First-principles data

interstitial hydrogen near the interface between amorphous La₂O₃ and the underlying amorphous SiO₂, z = 4.0 Å into a-La₂O₃ (z = 0 at interface 1), bonding neighbors: q = +1, 1 La + 1 O, and q = -1, 3 La by TASK (remark: one site in one model; includes a wider rearrangement of the stack; the same calculation in HSE06 missed its lab check) -> (+1/-1) charge transition level above the VBM of amorphous La₂O₃ 2.73 eV